First-principles data

Formula; Space group; Case; Method; D(E) averaged from about 0.2 eV below to about 0.2 eV above EF [states/eV per atom]; Elastic strain energy [meV per atom]; Uniaxial stress (+ tensile, − compressive) [GPa]
rhombohedral V3Mo2; No. 166; [0001] axis strained uniaxially by -1.5%; r2SCAN+SOC; 0.911; 1.627; -1.857